Calculated properties

[r2SCAN+rVV10] NbW2SnS8 (niobium tungsten tin sulfide) (P3m1, No. 156), neutral tungsten vacancy (V_W) (site 2 of 2), relative to the pure elements, supercell of 36 atoms: energy of formation = 5.18 eV
[DFT (LDA)] Ca3Ga5 (P21/m), neutral H interstitial, 32-atom cell, Ga-rich (remark: doubtful: it includes the strain energy of another functional's geometry): energy of formation = -0.36 eV
[PET-OMat-S (machine-learned potential)] W3MoS6Te2 (P-6m2, No. 187), neutral molybdenum-on-tellurium antisite (Mo_Te), relative to the pure elements, supercell of 36 atoms (remark: doubtful: it includes the strain energy of another functional's geometry): energy of formation = 2.49 eV
[rVV10] Hf3TaS7Se (P3m1, No. 156), neutral sulfur vacancy (V_S) (site 4 of 7), relative to the pure elements, supercell of 36 atoms: energy of formation = 2.68 eV
[AM05] Mg3Y3Ag2Zn intermetallic (P31m, No. 157), neutral magnesium-on-silver antisite (Mg_Ag), relative to the pure elements, supercell of 27 atoms (remark: doubtful: it includes the strain energy of another functional's geometry): energy of formation = 0.81 eV
[MACE-MPA-0 (machine-learned potential)] InGaAl4P6 (indium gallium aluminum phosphide) (P3m1, No. 156), neutral aluminum vacancy (V_Al) (site 2 of 4), relative to the pure elements, supercell of 36 atoms: energy of formation = 3.75 eV
[PET-OMat-S+D3(BJ) (machine-learned potential)] Ga2BP3 (P3m1, No. 156), neutral phosphorus vacancy (V_P) (next to 1 B), relative to the pure elements, supercell of 24 atoms: energy of formation = 2.76 eV
[MACE-MPA-0 (machine-learned potential)] ordered In0.5Al0.5P (Aem2, No. 39), neutral phosphorus vacancy (V_P) (next to 2 Al and 2 In), relative to the pure elements, supercell of 32 atoms: energy of formation = 2.57 eV
[r2SCAN+D3(BJ)-ATM] Ca2Rh3As (R-3m), neutral Rh vacancy, 24-atom cell, from the pure elements: energy of formation = 1.29 eV
[SevenNet-l3i5 (machine-learned potential)] LaIrZn intermetallic (Pnma, No. 62), neutral lanthanum vacancy (V_La), relative to the pure elements, supercell of 24 atoms: energy of formation = 3.13 eV
[DFT (PBEsol)] Ba2MgZn3Ga4 intermetallic (P-4m2, No. 115), neutral interstitial barium (Ba_i), relative to the pure elements, supercell of 30 atoms: energy of formation = 2.84 eV
[r2SCAN+rVV10] Ti4InN2S (P-6m2, No. 187), neutral titanium vacancy (V_Ti) (site 2 of 2), relative to the pure elements, supercell of 32 atoms: energy of formation = 2.97 eV
[r2SCAN+D3(BJ)-ATM] TiPd14Sn intermetallic (P4/mmm, No. 123), neutral palladium vacancy (V_Pd) (site 5 of 5), relative to the pure elements, supercell of 32 atoms: energy of formation = 1.44 eV
[r2SCAN+SOC] Pd11In5 intermetallic (P2/m, No. 10), neutral palladium vacancy (V_Pd) (site 2 of 7), In-rich limit, 32-atom supercell (remark: doubtful: it includes the strain energy of another functional's geometry): energy of formation = 0.42 eV
[r2SCAN+SOC] Ti12AgZn3 intermetallic (P4/mmm, No. 123), neutral titanium vacancy (V_Ti) (site 4 of 5), relative to the pure elements, supercell of 32 atoms (remark: doubtful: it includes the strain energy of another functional's geometry): energy of formation = 2.10 eV
[DFT (PBEsol)] CuPt-ordered In0.5Ga0.5Sb, neutral lithium at an interstitial site (Li_i), relative to the pure elements, supercell of 28 atoms: energy of formation = -0.26 eV
[DFT (r2SCAN)] CeNiGa (P-62m), neutral Ga vacancy, 27-atom cell, from the pure elements: energy of formation = 2.51 eV
[OFR2] Mg5Zn intermetallic (R32, No. 155), neutral magnesium vacancy (V_Mg) (next to 10 Mg and 2 Zn), Zn-rich limit, 48-atom supercell (remark: doubtful: it includes the strain energy of another functional's geometry): energy of formation = 0.89 eV
[DFT (PBEsol)] In2Ga2Se3Te, neutral selenium vacancy (V_Se) (site 2 of 3) in a sheet, relative to the pure elements, supercell of 32 atoms: energy of formation = 1.99 eV
[DFT (PBEsol)] InGa2Al3P6 (indium gallium aluminum phosphide) (P3m1, No. 156), neutral aluminum-on-indium antisite (Al_In), relative to the pure elements, supercell of 48 atoms: energy of formation = -0.98 eV
[DFT (PBEsol)] CaIr2Zn4 intermetallic (I4/mmm, No. 139), neutral iridium vacancy (V_Ir), relative to the pure elements, supercell of 28 atoms: energy of formation = 1.91 eV
[DFT (r2SCAN)] Cs2ReFBr5 (I4mm), neutral Br vacancy (site 1 of 2), 36-atom cell, from the pure elements (remark: not the ground state): energy of formation = 2.91 eV
[r2SCAN+rVV10] PtNb2S4Se2 (C2/m, No. 12), neutral sulfur vacancy (V_S) (next to 3 Nb), relative to the pure elements, supercell of 27 atoms: energy of formation = 2.18 eV
[SOGGA] La2Pd5Zn2 intermetallic (P4/mmm, No. 123), neutral lanthanum vacancy (V_La) (16-fold site), relative to the pure elements, supercell of 36 atoms (remark: doubtful: it includes the strain energy of another functional's geometry): energy of formation = 4.10 eV
[DFT (r2SCAN)] SrAg2Si2 (strontium silver silicide) (I4/mmm, No. 139), neutral silicon vacancy (V_Si), relative to the pure elements, supercell of 25 atoms: energy of formation = 1.41 eV
[SevenNet-0 (machine-learned potential)] PbSnSe2 (lead tin selenide), neutral lead-on-selenium antisite (Pb_Se) (next to 3 Pb) in a sheet, relative to the pure elements, supercell of 36 atoms (remark: doubtful: it includes the strain energy of another functional's geometry): energy of formation = 2.22 eV
[MACE-MPA-0 (machine-learned potential)] Pb2AlTaO6 (lead aluminum tantalum oxide) (R-3, No. 148), neutral tantalum-on-lead antisite (Ta_Pb), relative to the pure elements, supercell of 40 atoms: energy of formation = 1.25 eV
[PET-OMat-S (machine-learned potential)] Pt2AgSe4 (P2/m), neutral Pt-on-Ag antisite, 28-atom cell, from the pure elements: energy of formation = 0.54 eV
[hybrid DFT (HSE06)] Mg4LaGa3 intermetallic (P4/mmm, No. 123), neutral gallium-on-magnesium antisite (Ga_Mg), relative to the pure elements, supercell of 32 atoms (remark: doubtful: it includes the strain energy of another functional's geometry): energy of formation = -0.12 eV
[r2SCAN+rVV10] LiCa2RuO6 (lithium calcium ruthenium oxide) (P21/c, No. 14), neutral ruthenium-on-lithium antisite (Ru_Li), relative to the pure elements, supercell of 40 atoms: energy of formation = -1.79 eV
[r2SCAN+rVV10] MgSn3Zn2O6 (magnesium tin zinc oxide) (Pmm2, No. 25), neutral interstitial tin (Sn_i), relative to the pure elements, supercell of 24 atoms (remark: doubtful: it includes the strain energy of another functional's geometry): energy of formation = 2.89 eV
[hybrid DFT (HSE06)] Si5C3 (P3m1, No. 156), neutral interstitial carbon (C_i), Si-rich limit, 32-atom supercell (remark: doubtful: it includes the strain energy of another functional's geometry): energy of formation = 1.77 eV